First-principles data

We ran PBEsol on TiNiAl2 intermetallic in Cmcm and found that its lowest optical phonon at the zone centre (negative if imaginary) is 158.8 cm⁻¹, its electron-phonon coupling constant λ is 0.273 and its electrons' mean free path at 300 K is 5.901 nm. When 2H-CuO2Sc in P6_3/mmc (ε = -3% along [1-100], all other strain components zero) is calculated with r2SCAN+D3(BJ)-ATM, the lowest optical phonon at the zone centre (negative if imaginary) is 45.47 cm⁻¹, the mean electronic relative permittivity is 5.606 and the long-wavelength refractive index (mean over directions) is 2.368. We ran rev-vdW-DF2 on ClLaTe in P6_3mc and found that its lowest optical phonon at the zone centre (negative if imaginary) is 44.17 cm⁻¹, its mean lattice thermal conductivity at 300 K is 2.765 W/(m K), its lattice thermal conductivity across the c axis at 300 K is 2.954 W/(m K), its lattice thermal conductivity along the c axis at 300 K is 2.388 W/(m K) and its mean lattice thermal conductivity at 300 K with a single isotope of each element is 2.788 W/(m K). We ran HSE06 on Heusler AlNi2Ta ((001) plane strained biaxially by +1%, remaining dimensions unchanged) and found that its lowest optical phonon at the zone centre (negative if imaginary) is 124.3 cm⁻¹. When the lead tin selenide PbSnSe2 in P4/mmm (biaxial ε∥ = +0.8%, (001) plane) is calculated with PBEsol, the lowest optical phonon at the zone centre (negative if imaginary) is -37.29 cm⁻¹. When the palladium nickel silicide PdNiSi4 in R-3m is calculated with HSE06, the lowest optical phonon at the zone centre (negative if imaginary) is 64.36 cm⁻¹. We ran HSE06 on InAg in P63/mmc and found that its lowest optical phonon at the zone centre (negative if imaginary) is 84.52 cm⁻¹. When AsGa4NP2 in Cm (biaxial ε∥ = +1.2%, (001) plane) is calculated with SevenNet-0 (machine-learned potential), the lowest optical phonon at the zone centre (negative if imaginary) is 68.32 cm⁻¹. When the cadmium zinc telluride CdZnTe2 in Pmm2 (biaxial ε∥ = -1%, (001) plane) is calculated with r²SCAN, the lowest optical phonon at the zone centre (negative if imaginary) is 27.48 cm⁻¹. When Zr2TiAg intermetallic in P4/mmm (lattice fixed to that of Zr2TiCu) is calculated with r²SCAN, the lowest optical phonon at the zone centre (negative if imaginary) is 118.1 cm⁻¹. We ran r²SCAN on the cesium vanadium sulfide CsVS2 in C2/c (remark: doubtful) and found that its lowest optical phonon at the zone centre (negative if imaginary) is 44.70 cm⁻¹. We ran vdW-DF on CdMg2SeTe2 in C222 and found that its lowest optical phonon at the zone centre (negative if imaginary) is 37.83 cm⁻¹. When CN3Ta3Ti in P4mm is calculated with PBEsol, the lowest optical phonon at the zone centre (negative if imaginary) is 82.27 cm⁻¹. We ran r²SCAN on Mg3HgS4 in Cmmm (+3.6% shear strain between [100] and [010]) and found that its lowest optical phonon at the zone centre (negative if imaginary) is 64.24 cm⁻¹. We ran r²SCAN on AlS2Sb3Se4 in Cm and found that its lowest optical phonon at the zone centre (negative if imaginary) is -45.90 cm⁻¹. We ran EAM (force field) on CoAu3 intermetallic in P4/mmm (remark: not the ground state) and found that its lowest optical phonon at the zone centre (negative if imaginary) is 65.23 cm⁻¹. We ran PET-OMAD-S (machine-learned potential) on Pb4S3Te in R3m and found that its lowest optical phonon at the zone centre (negative if imaginary) is 20.46 cm⁻¹. We ran PBEsol on the strontium copper oxide SrCu2O4 in Pmna and found that its lowest optical phonon at the zone centre (negative if imaginary) is 64.80 cm⁻¹. When the tungsten molybdenum selenide W3MoSe8 in P-6m2 (biaxial ε∥ = +2.4%, (0001) plane) is calculated with r2SCAN+rVV10, the lowest optical phonon at the zone centre (negative if imaginary) is 14.89 cm⁻¹. We ran rev-vdW-DF2 on MoS3SeW in P3m1 (under uniaxial strain of +1.2% in the [0001] direction) and found that its lowest optical phonon at the zone centre (negative if imaginary) is 25.59 cm⁻¹. We ran MACE-MPA-0 (machine-learned potential) on Ba2ZrSnO6 in Fm-3m and found that its lowest optical phonon at the zone centre (negative if imaginary) is 41.76 cm⁻¹. When the copper titanium chloride Cu2TiCl6 in R3 (lattice fixed to that of Cu2SnCl6) is calculated with r2SCAN+D3(BJ), the lowest optical phonon at the zone centre (negative if imaginary) is 59.64 cm⁻¹. When Al2Au2MgNiZr3 in Amm2 is calculated with PBEsol, the lowest optical phonon at the zone centre (negative if imaginary) is 82.98 cm⁻¹, the electron-phonon coupling constant λ is 0.510 and the electrons' mean free path at 300 K is 2.636 nm. We ran PBEsol on the cesium rubidium silver antimonide CsRbAgSb in P2_1/m and found that its lowest optical phonon at the zone centre (negative if imaginary) is 35.72 cm⁻¹.